| crystal | symmetry | case | theory | remark | effective mass of electrons [mₑ] |
|---|---|---|---|---|---|
| ordered SnS1.75Se0.25 | #8 | - | DFT (r2SCAN) | doubtful | 0.39 |
| Y2O3 | #206 | on the lattice of In2O3 | DFT (PBEsol) | - | 0.57 |